Simulation summary

## orthorhombic LiHS (No. 26), lithium-site manganese, with 12.5% manganese
r2SCAN results
net magnetic moment of the simulation cell (spin only): 4 μB
maximum spin magnetic moment on a single atom: 3.886 μB

## hexagonal NbSe2 (No. 194), neutral selenium monovacancy, 24-atom simulation cell
GFN1-xTB (tight binding) results
average DOS within approximately ±0.4 eV of the Fermi level: 0.979 states/eV per atom